Q: What does r²SCAN give for K replacing Rb (site 1 of 2) in RbSe in P31m (on 1 of 18 sublattice sites)?
A: The computed largest energy gap near the Fermi level is 1.230 eV and the computed HOMO-LUMO gap is 1.230 eV.

Q: What does PBEsol give for LaInPo2 in Amm2 (remark: without LO-TO splitting)?
A: The highest-frequency Γ mode without LO–TO splitting is 138 1/cm.

Task: estimate the r²SCAN result for In replacing Si in Rh2CuSi in P4/mmm (on 1 of 8 sublattice sites).
Answer: cell parameter a 2.923 Å, c-axis length 6.017 Å, mean dopant–neighbour distance over the 8 closest atoms 2.609 Å and relative change in volume per atom 1.969 %

Task: estimate the r²SCAN+D3(BJ)-ATM result for the (100) surface plane of BeP2 in P21/c (slab thickness = 7.9 Å).
Answer: electron affinity χ 3.93 eV

Q: What does PBEsol give for the (001) surface plane of NiCu in I41/amd (slab thickness = 8.7 Å)?
A: The vacuum work function is 5.00 eV.

Task: estimate the HSE06 result for the (100) surface of CaCoPdGe2 in I-4m2 (8.1 Å film).
Answer: net magnetization 0.24 μB per atom

Task: estimate the EAM (force field) result for ZrTi3Pt4Pd8 in I4/mmm.
Answer: K0 176 GPa

Task: estimate the rMS-RPBEl result for the neutral Sn vacancy in HfRhPdSn in F-43m (pure-element reservoirs, 32-atom supercell) (remark: doubtful: it includes the strain energy of another functional's geometry).
Answer: defect formation energy 2.31 eV

Q: What does SCAN+rVV10 give for Ta substituting for W in WAl3 in Pmm2 (1 in 8) (remark: doubtful: it includes the strain energy of another functional's geometry)?
A: The energy of substitution is -0.36 eV.

Task: estimate the r²SCAN result for NaLi3H12Si8O24 in P1.
Answer: effective mass of electrons 0.51 m₀

Task: estimate the r²SCAN+rVV10 result for Bi replacing Pb in B1 PbS (on 1 of 16 sublattice sites).
Answer: computed largest energy gap near the Fermi level 0.429 eV and computed HOMO-LUMO gap 0.000 eV
Experimentally, undoped PbS (Fm-3m) has a band gap of 0.41 eV (direct).

Task: estimate the r²SCAN result for Mn replacing Cu in Ru3CuAl6 in C2 (on 1 of 4 sublattice sites).
Answer: energy of substitution -0.03 eV

Task: estimate the PBEsol result for the (001) surface plane of K2Pd3Te4 in Fmmm (slab thickness = 13.5 Å).
Answer: surface energy per unit area 0.09 J m-2

Task: estimate the optB88-vdW result for the neutral Se vacancy (next to 2 Ta and 1 W) in TaWSe4 in Pmma (pure-element reservoirs, 24-atom supercell) (remark: doubtful: it includes the strain energy of another functional's geometry).
Answer: defect formation energy 2.58 eV

Task: estimate the HSE06 result for W substituting for Te in Ba2MgTeO6 in Fm-3m (1 in 4).
Answer: computed largest energy gap near the Fermi level 4.375 eV and computed HOMO-LUMO gap 4.375 eV

Q: What does r²SCAN give for the (100) surface plane of SrZn2Sn2 in P21/m (slab thickness = 9.4 Å)?
A: The vacuum work function is 3.78 eV.